r2SCAN run on TiMnPt2 (I4/mmm) finished: average DOS within approximately ±0.2 eV of the Fermi level = 0.698 states/eV per atom, average band velocity magnitude at E_F = 3.502 10⁵ m/s, electron spin polarization in an energy window around E_F = -44.07 %, max. atomic spin moment m_s = 3.973 μ_B
LDA run on ZnMg2O3 (I4/mmm), +0.8% uniaxial strain parallel to [001] finished: theoretical VBM–CBM gap = 2.35 eV
HSE06 run on KRbSb2S4 (C2), +1.6% biaxial strain parallel to (001), zero out-of-plane strain (remark: without LO-TO splitting) finished: top zone-centre optical mode = 350 1/cm
HSE06 run on Sn2FeLiO6 (R3) (remark: not the ground state) finished: E_f = -1.71 eV/atom